{"compound": "O vacancy with added H near the Al₂O₃/Al₀.₂₅Ga₀.₇₅N(0001) interface", "system": "0.8 Å deep in a-Al₂O₃ on Ga-face Al₀.₂₅Ga₀.₇₅N (0001), interface 1", "method": "TASK", "remark": "one site in one model; a metastable level in HSE06; the passivant doesn't stay bonded at the defect; a nearby site is lower; a lower state of another sort isn't counted; the same calculation in HSE06 missed its lab check", "+3/+2 CTL relative to the Al₀.₂₅Ga₀.₇₅N VBM [eV]": 1.68}
{"compound": "Ga vacancy near the interface of SiO₂ on polar Al₀.₂₅Ga₀.₇₅N", "system": "depth 5.8 Å into Al₀.₂₅Ga₀.₇₅N from interface 1 (metal-face Al₀.₂₅Ga₀.₇₅N(0001)/SiO₂ interface), bonded to 4 N", "method": "TASK", "remark": "one site in one model; one charge is only metastable; the defect moves or rebonds away from this site; a broken-symmetry spin state; the same calculation in HSE06 missed its lab check", "+2/+1 CTL relative to the Al₀.₂₅Ga₀.₇₅N VBM [eV]": -0.67}
{"compound": "an N vacancy near the interface of Si3N4 on the polar faces of Al0.25Ga0.75N", "system": "5.9 Å into the Al0.25Ga0.75N from interface 2, the N face, (000-1), of Al0.25Ga0.75N against Si3N4, at a site bonded to 2 Al + 2 Ga", "method": "TASK", "remark": "one site in one model; the same calculation in HSE06 missed its lab check", "+1/0 CTL relative to the Al₀.₂₅Ga₀.₇₅N VBM [eV]": 2.98, "0/-1 CTL relative to the Al₀.₂₅Ga₀.₇₅N VBM [eV]": 3.37}